Simulation summary

SiGe (F-43m) with Mn on 3.12% of the Ge sites (7.3×10²⁰ cm⁻³), ordered alloy, periodic array of neutral dopants, at the undoped r2SCAN lattice, no spin-orbit coupling by HSE06 on r2SCAN geometries (remark: not checked against measurements; a negative gap means that bands overlap) -> calculated gap between the doped cell's filled and empty bands (at the sampled k-points) -0.456 eV
GaN (P63mc) with Bi on 2.78% of the N sites (1.2×10²¹ cm⁻³), periodic array of neutral dopants, at the undoped r2SCAN lattice, no spin-orbit coupling by HSE06 on r2SCAN geometries (remark: not checked against measurements; other states lie between the host-like edges) -> calculated gap between the doped cell's filled and empty bands (at the sampled k-points) 1.630 eV